1. a single Ni adatom on Cu(110) under 3% of biaxial compression: transition-state theory on RPBE with r2SCAN+rVV10's prefactor (remark: not checked against measurements; the prefactor is assumed, and may be tenfold off) rate per path of the adatom exchange mechanism with a surface-layer atom at 25 °C 7.5e+09 s⁻¹, rate per path of the adatom exchange mechanism with a surface-layer atom at 100 °C 2.8e+10 s⁻¹, rate per path of the adatom exchange mechanism with a surface-layer atom at 250 °C 1.3e+11 s⁻¹